* monoclinic ordered Hf₀.₇₅Zr₀.₂₅S₁.₅Se₀.₅ in Cm, point defect S(Se)⁰ (site 2 of 2), 24-atom host supercell, chemical potentials taken from the elemental phases: PBE+D3(BJ) defect formation energy -0.57 eV
* orthorhombic LaAu in Cmcm, point defect Bᵢ⁰, La-rich chemical potentials, 24 atoms per supercell, biaxial ε∥ = -0.5% in (001): GGA-PBEsol defect formation energy 1.15 eV
* triclinic ordered In₀.₂Ga₀.₈As₀.₅Sb₀.₅ in P1, point defect V(As)⁰ (site 5 of 5), 40-atom host supercell, chemical potentials taken from the elemental phases: GGA-PBEsol (remark: doubtful) defect formation energy 2.07 eV
* RuCuAl4 in R-3m, neutral Cu-on-Ru antisite, 24-atom cell, from the pure elements: PET-MAD-S 1.6 (machine-learned potential) defect formation energy 0.57 eV
* trigonal TiMoN₂ in P3m1, point defect V(Mo)⁰ (site 1 of 2), 32-atom host supercell, chemical potentials taken from the elemental phases: PET-OMat-S (machine-learned potential) defect formation energy 1.98 eV
* B2 NiAl in Pm-3m, neutral N interstitial, 32-atom cell, Al-rich: GGA-PBEsol defect formation energy 1.55 eV
* rhombohedral ordered AlP₀.₅As₀.₅ in R3m, point defect As(P)⁰, 28-atom host supercell, chemical potentials taken from the elemental phases: LDA (remark: doubtful: it includes the strain energy of another functional's geometry) defect formation energy 0.16 eV
* tetragonal ordered Si₀.₅Ge₀.₂₅Sn₀.₂₅ in P4̄m2, point defect V(Ge)⁰, 32-atom host supercell, chemical potentials taken from the elemental phases: AM05 (remark: doubtful: it includes the strain energy of another functional's geometry) defect formation energy 3.28 eV
* trigonal MgZn₅O₆ in P3m1, point defect Mg(Zn)⁰ (site 5 of 5), 36-atom host supercell, chemical potentials taken from the elemental phases: GGA-PBE defect formation energy -2.44 eV
* trigonal NbW₃S₄Se₄ in P3m1, point defect V(W)⁰ (site 3 of 3), 36-atom host supercell, chemical potentials taken from the elemental phases: PET-MAD-S 1.6 (machine-learned potential) (remark: doubtful: it includes the strain energy of another functional's geometry) defect formation energy 4.56 eV
* Pb4S2SeTe in P-1, neutral S-on-Se antisite, 32-atom cell, from the pure elements: LDA (remark: doubtful) defect formation energy -0.13 eV
* rhombohedral ordered Ga₀.₇₅Al₀.₂₅P₀.₅As₀.₅ in R3m, point defect P(Ga)⁰ (next to 3 As and 1 P), 32-atom host supercell, chemical potentials taken from the elemental phases: revTPSS (remark: doubtful: it includes the strain energy of another functional's geometry) defect formation energy 2.46 eV
* trigonal In₂GaP₃ in P3m1, point defect In(Ga)⁰, 24-atom host supercell, chemical potentials taken from the elemental phases: MACE-MPA-0+D3(BJ) (machine-learned potential) defect formation energy 0.29 eV
* In2AsSb in R3m, neutral As-on-Sb antisite (site 2 of 2), 32-atom cell, from the pure elements: GGA-PBEsol defect formation energy -0.25 eV
* LaNiBN in P4/nmm, neutral La vacancy, 32-atom cell, from the pure elements: GGA-PBE defect formation energy 3.69 eV
* triclinic In₆P₅Sb in P1, point defect V(In)⁰ (site 2 of 6), 36-atom host supercell, chemical potentials taken from the elemental phases: rev-vdW-DF2 (remark: doubtful: it includes the strain energy of another functional's geometry) defect formation energy 1.49 eV
* delta3-MoN, point defect V(N)⁰ (site 2 of 2), supercell of 32 atoms, under nitrogen-rich conditions: SevenNet-0 (machine-learned potential) defect formation energy 1.51 eV
* rhombohedral ZnSnO₃ in R32, point defect V(Sn)⁰, 40-atom host supercell, chemical potentials taken from the elemental phases: TPSS (remark: doubtful: it includes the strain energy of another functional's geometry) defect formation energy 10.18 eV
* trigonal Mg₃SbBi in P3m1, point defect Biᵢ⁰, biaxially strained by -0.8% in the (0001) plane, supercell of 45 atoms, pure-element chemical potentials: GGA-PBEsol (remark: doubtful) defect formation energy 1.68 eV
* Sn2GeSi9 in P31m, neutral Ge interstitial, 36-atom cell, from the pure elements: revPBE (remark: doubtful: it includes the strain energy of another functional's geometry) defect formation energy 2.86 eV
* marcasite-type FeSe₂, point defect V(Fe)⁰, supercell of 24 atoms, under iron-rich conditions: optB86b-vdW (remark: doubtful: it includes the strain energy of another functional's geometry) defect formation energy 1.94 eV
* InGaAl2O6 in R3, neutral Ga-on-In antisite, 40-atom cell, from the pure elements: GGA-PBEsol defect formation energy -0.74 eV
* krutaite (CuSe₂), point defect V(Se)⁰, supercell of 24 atoms, under selenium-rich conditions: GGA-PBE (remark: doubtful: it includes the strain energy of another functional's geometry) defect formation energy 0.51 eV
* skutterudite CoAs₃, point defect V(As)⁰, supercell of 32 atoms, under cobalt-rich conditions: GGA-PBE defect formation energy 2.52 eV
* Na2NBr in P-6m2, neutral He interstitial, 32-atom cell, from the pure elements: PET-OMat-S (machine-learned potential) defect formation energy 0.06 eV
* A15 Nb3Pb in Pm-3n, neutral H interstitial, 32-atom cell, Pb-rich: WC (remark: doubtful: it includes the strain energy of another functional's geometry) defect formation energy -0.41 eV
* Hf3Cu4Ge2 in P-62m, neutral Hf vacancy, 27-atom cell, from the pure elements: LDA defect formation energy 3.06 eV
* rhombohedral Y₂GeI₂ in R3̄m, point defect V(I)⁰, 35-atom host supercell, chemical potentials taken from the elemental phases: r2SCAN+D3(BJ) (remark: doubtful: it includes the strain energy of another functional's geometry) defect formation energy 3.47 eV
* monoclinic ordered GaP₀.₆As₀.₄ in Cm, point defect V(As)⁰ (site 2 of 2), 30-atom host supercell, chemical potentials taken from the elemental phases: MACE-MPA-0 (machine-learned potential) defect formation energy 2.46 eV
* TiTaAl6 in Cmmm, neutral Ti-on-Al antisite (site 3 of 3), under +1.5% of biaxial strain in the (001) plane ({110} on the underlying tetragonal axes), 32-atom cell, from the pure elements: GGA-PBE (remark: doubtful: it includes the strain energy of another functional's geometry) defect formation energy 0.45 eV
* GaAl3O6 in R-3, neutral Al vacancy (site 1 of 2), 40-atom cell, from the pure elements: MACE-MPA-0 (machine-learned potential) defect formation energy 11.92 eV
* TaWTiN3 in P3, neutral Ti-on-Ta antisite, 36-atom cell, from the pure elements: GGA-PBEsol defect formation energy -0.90 eV